formula, space group, system, theory, remark, result
LiSbS2, C2/c, electrons as charge carriers, HSE06 + spin-orbit coupling, -, Seebeck coefficient S at T = 900 K and doping concentration 1e+18 cm⁻³ -617 uV/K; Seebeck coefficient S at T = 900 K and doping concentration 1e+19 cm⁻³ -476 uV/K; Seebeck coefficient S at T = 900 K and doping concentration 1e+20 cm⁻³ -281 uV/K; Seebeck coefficient S at T = 900 K and doping concentration 1e+21 cm⁻³ -107 uV/K
Ba2NdMoO6, P-1, -, r²SCAN+U, without LO-TO splitting, highest phonon wavenumber at q = 0 (without LO–TO splitting) 779 cm⁻¹
Y4N2Te2Se, C2/m, hole-type charge carriers, r²SCAN + spin-orbit coupling, "The undoped crystal's own electrons and holes change the coefficient by 10 μV/K or more up to 10¹⁸ per cm³ at 600 K and up to 10¹⁹ at 900 K, and the second set's often at heavier doping and lower temperature too. Those values hang on the gap, and on giving electrons and holes the same relaxation time. r2SCAN usually makes a gap too narrow. HSE06 gives these bands a gap of 1.05 eV", Seebeck coefficient S at T = 300 K and doping concentration 1e+18 cm⁻³ 489 uV/K; Seebeck coefficient S at T = 300 K and doping concentration 1e+19 cm⁻³ 295 uV/K; Seebeck coefficient S at T = 300 K and doping concentration 1e+20 cm⁻³ 125 uV/K; Seebeck coefficient S at T = 300 K and doping concentration 1e+21 cm⁻³ 25 uV/K
Na3LiP2O7, C2221, -, DFT (r2SCAN), -, index of refraction for a-polarized light 1.523; index of refraction for b-polarized light 1.518; nc 1.527